First-principles data

formula; symmetry; method; mean distance from V to its 4 nearest neighbours [Å]
monoclinic lithium vanadium oxide (Li3VO4); P2/c; HSE06; 1.780